DFT results

crystal & case & method & remark & initial-state O 1s binding-energy shift (relative to its element's mean in the defect-free film) [eV] & initial-state O 1s binding-energy shift (relative to the same atom without the defect) [eV] \\
\hline
amorphous multicomponent oxide with In, Ga and Zn cations in a mole ratio of 5:1:3 & O atom (bonded to 3 In and 1 Ga; 3.12 Å from the defect) at an O vacancy with one H 2.5 Å away (charge -1; as H on metal; the missing O was bonded to 3 In and 1 Zn; the metals nearest to the vacant site are In at 1.6 Å, In at 1.8 Å, Zn at 2.7 Å, In at 2.7 Å and In at 3.3 Å) & r2SCAN meta-GGA & not checked against measurements; a learned potential made the glass; metals trap two of the electrons, and in HSE06 such forms are almost never as stable as charge +1; without the cell's charged background, about 0.2 eV higher per unit of positive charge; with the core hole its sign may differ & -0.14 & -0.11 \\
a-In-Zn-O (cation ratio In:Zn = 1:3) & O atom (bonded to 2 In and 1 Zn; 3.97 Å from the defect) at an O vacancy with one H 2.2 Å away (charge -1; as H on metal; the missing O was bonded to 1 In and 3 Zn; the metals nearest to the vacant site are Zn at 1.6 Å, In at 1.9 Å, Zn at 2.1 Å, Zn at 2.2 Å and Zn at 3.2 Å) & r2SCAN meta-GGA & not checked against measurements; a learned potential made the glass; the structure isn't a minimum in HSE06; it may ionize in a larger cell; metals trap two of the electrons, and in HSE06 such forms are almost never as stable as charge +1; without the cell's charged background, about 0.2 eV higher per unit of positive charge; with the core hole its sign may differ & -0.42 & -0.17 \\
amorphous In-Ga-Zn oxide (In:Ga:Zn = 3:2:1) & O atom (bonded to 3 In; 1.57 Å from the defect) at interstitial H (charge -1; as a hydroxyl; nearest metals Ga at 2.3 Å, In at 2.5 Å, Ga at 2.5 Å, In at 2.6 Å and In at 2.9 Å) & r2SCAN meta-GGA & not checked against measurements; a learned potential made the glass; metals trap two of the electrons, and in HSE06 such forms are almost never as stable as charge +1; includes a lasting rearrangement of the glass; without the cell's charged background, about 0.2 eV higher per unit of positive charge; with the core hole its sign may differ & -0.13 & 0.32 \\
a-Ga-Zn-O (cation ratio Ga:Zn = 2:1) & O atom (bonded to 2 Ga and 1 Zn; 2.88 Å from the defect) at an O vacancy (charge +2; the missing O was bonded to 3 Ga; nearest metals Ga at 1.7 Å, Ga at 1.9 Å, Ga at 2.5 Å, Ga at 3.3 Å and Zn at 3.3 Å) & r2SCAN meta-GGA & not checked against measurements; a learned potential made the glass; includes a lasting rearrangement of the glass; without the cell's charged background, about 0.2 eV higher per unit of positive charge; with the core hole its sign may differ & -0.28 & -0.01 \\